Compound; Case; Method; Mean displacement of the anion sublattice relative to the cation sublattice [Å]; Effective charge of an anion over its travel [e]
polar orthorhombic ZrO2 (space group Pca2₁); (111)-oriented film under -2% epitaxial (biaxial) strain, coherent switching in which polar and spacer layers interchange; r2SCAN+rVV10; 0.607; -1.98
Hf0.5Zr0.5O2:Sc (Pca2₁, 6.25% cation-site substitution, 1.56% of O sites vacant for charge balance); stress-free boundary conditions, one quasirandom Hf15Zr15Sc2O63 simulation cell, whole-cell polarization switching that swaps polar and spacer layers; r2SCAN+rVV10; 0.540; -1.96